- europium-doped HfO2, monoclinic P21/c polymorph, 12.5% cation-site substitution, 3.12% of O sites vacant as compensation, stress-free, one quasi-random Hf28Eu4O62 cell: r²SCAN+rVV10 mean Born dynamical charge of Eu 4.00 e, mean Born dynamical charge of Hf 5.08 e, mean Born dynamical charge of O -2.55 e